Simulation summary

- m-HfO2(001) on a-SiO2, added Al atom (bonded to 5 O at 1.77 to 2.00 Å; 1.0 Å into the monoclinic HfO2 from the interface) at an O vacancy with 2 Al in place of 2 Hf beside it (charge +2; 1.2 Å into the monoclinic HfO2 from the interface) in a stack: HSE (remark: one small model of the interface; atoms move off their sites) intrinsic-atomic-orbital (IAO) charge of Al (ground state) 1.25 e
- a-ZrO2-coated a-Al2O3, Al atom (bonded to 1 H at 1.64 Å and 4 O at 1.82 to 1.92 Å; bonded to the added H; 2.5 Å into the amorphous Al2O3 from the interface) at interstitial H (charge -1; 3.1 Å into the amorphous Al2O3 from the interface) in a stack: HSE (remark: one small model of the interface; includes a wider rearrangement of the stack) intrinsic-atomic-orbital (IAO) charge of Al (ground state) 1.11 e
- heterostructure of Al2O3 on 4H-SiC with (0001) substrate orientation, Al atom (bonded to 5 O at 1.88 to 2.05 Å; 4.1 Å from the defect's centre; 2.1 Å into the amorphous Al2O3 from the interface at the Si face (0001) of 4H-SiC) at interstitial H (charge +1; 4.0 Å into the amorphous Al2O3 from the interface at the Si face (0001) of 4H-SiC) in a stack: HSE (remark: one small model of the interface) intrinsic-atomic-orbital (IAO) charge of Al (ground state) 1.34 e
- pseudomorphic Al0.25Ga0.75As layer on a GaAs(001) substrate, Al atom (bonded to 1 H at 1.70 Å and 4 As at 2.44 to 2.76 Å; bonded to the added H; 3.9 Å into the Al0.25Ga0.75As from the interface) at interstitial H (charge -1; 4.8 Å into the Al0.25Ga0.75As from the interface) in a stack: HSE (remark: one small model of the interface; the alloy is an ordered stand-in) intrinsic-atomic-orbital (IAO) charge of Al (ground state) 0.29 e